Computed values

Al9CuAgTi (space group P4mm), Al-site Ga (next to 8 Al, 2 Cu and 2 Ti), 1 of 36 replaced
functional: AM05
remark: doubtful: it includes the strain energy of another functional's geometry
energy of substitution: 0.04 eV

Sn3InAg4Ba2 (space group C222), Sn-site Ge (5-fold site), 1 of 9 replaced
functional: DFT-r2SCAN
energy of substitution: 0.23 eV

sphalerite (zinc sulfide), Zn-site Mo, 1 of 16 replaced
functional: r2SCAN+rVV10
energy of substitution: 3.64 eV

Sc4As2SeS (space group P2/m), S-site Br, 1 of 4 replaced
functional: r2SCAN-L
remark: doubtful: it includes the strain energy of another functional's geometry
energy of substitution: 1.76 eV

TiHf3S5Se3 (space group Cm), Se-site Br (next to 2 Hf and 1 Ti), 1 of 9 replaced
functional: PET-OMAD-S+D3(BJ) (machine-learned potential)
energy of substitution: -0.86 eV

Cu2LaMg6 (space group P4/mmm), Mg-site Au (site 2 of 3), 1 of 24 replaced
functional: r2SCAN+SOC
remark: doubtful: it includes the strain energy of another functional's geometry
energy of substitution: -1.23 eV

Pt3Fe (space group P4/mmm), Fe-site Au, 1 of 8 replaced
functional: DFT-PBEsol
energy of substitution: 1.03 eV

Co7Ti4Ge6 (space group Im-3m), Ti-site Sc, 1 of 8 replaced
functional: DFT-r2SCAN
energy of substitution: -0.67 eV